Q: What does r²SCAN give for Zr4Cu2S (C2/m)?
A: The plasma energy ħω_p is 2.89 eV, the rms band velocity at the Fermi level is 2.70 ×10⁵ m/s, the product of resistivity and mean free path is 17.3 ×10⁻¹⁶ Ω m², the minimum plasma energy ħω_p is 2.37 eV, the largest principal value of ωp is 3.42 eV and the best-axis ρλ is 12.0 ×10⁻¹⁶ Ω m².

Q: What does r²SCAN give for La2Fe2Ge2C (C2/m)?
A: The plasma energy ħω_p is 0.89 eV, the rms band velocity at the Fermi level is 2.31 ×10⁵ m/s, the product of resistivity and mean free path is 155 ×10⁻¹⁶ Ω m², the minimum plasma energy ħω_p is 0.79 eV, the largest principal value of ωp is 0.96 eV and the best-axis ρλ is 138 ×10⁻¹⁶ Ω m².

Q: What does r²SCAN give for ScPd5Ag2 (I4/mmm)?
A: The plasma energy ħω_p is 4.11 eV, the rms band velocity at the Fermi level is 5.07 ×10⁵ m/s, the product of resistivity and mean free path is 17.6 ×10⁻¹⁶ Ω m², the minimum plasma energy ħω_p is 3.86 eV, the largest principal value of ωp is 4.23 eV and the best-axis ρλ is 16.0 ×10⁻¹⁶ Ω m².

Q: What does r²SCAN give for Pd3Te2 (R32)?
A: The plasma energy ħω_p is 3.69 eV, the rms band velocity at the Fermi level is 5.78 ×10⁵ m/s, the product of resistivity and mean free path is 22.4 ×10⁻¹⁶ Ω m², the minimum plasma energy ħω_p is 3.63 eV, the largest principal value of ωp is 3.80 eV and the best-axis ρλ is 21.8 ×10⁻¹⁶ Ω m².